Computed values

According to DFT-r2SCAN, Pr2Co2I [P63/mmc] has an elongation of the equilibrium shape of 1, a flatness of the equilibrium shape of 2.27, a share of the equilibrium shape on its main form of face of 49 %, a mean surface energy of the equilibrium shape of 0.68 J/m², a formation energy of a 5 nm particle of -0.428 eV per atom and a sphericity of the equilibrium shape of 0.84. According to DFT-r2SCAN, EuCuTeF [P4/nmm, No. 129] has an elongation of the equilibrium shape of 1, a flatness of the equilibrium shape of 1.24, a share of the equilibrium shape on its main form of face of 90 %, a mean surface energy of the equilibrium shape of 0.38 J/m², a formation energy of a 5 nm particle of -1.990 eV per atom and a sphericity of the equilibrium shape of 0.87. According to r²SCAN+rVV10, Rb2ZnSnTe4 [I-42m] has an elongation of the equilibrium shape of 1.61, a flatness of the equilibrium shape of 1, a share of the equilibrium shape on its main form of face of 41 %, a mean surface energy of the equilibrium shape of 0.35 J/m², a formation energy of a 5 nm particle of -0.683 eV per atom and a sphericity of the equilibrium shape of 0.93. At the DFT-r2SCAN level, EuGa2Al2 [I4/mmm, No. 139] shows an elongation of the equilibrium shape of 1.01, a flatness of the equilibrium shape of 1, a share of the equilibrium shape on its main form of face of 55 %, a mean surface energy of the equilibrium shape of 0.86 J/m², a formation energy of a 5 nm particle of -0.350 eV per atom and a sphericity of the equilibrium shape of 0.94.